Calculated properties

1. 4H-SiC (space group P63mc), Cl on C's site, 4H polytype, charge 0, spin 1/2, on the hexagonal site of C, about Cs symmetry, nucleus: C with 4 Si at 1.88 to 1.89 Å, 4.38 Å from the atom with the most spin: DD-PBE0 on HSE06 geometries isotropic HFCC for ¹³C 22.3 MHz, b(¹³C) (where A∥ = a + 2b) 1.58 MHz, net spin within the atom's Voronoi cell 0.017 electrons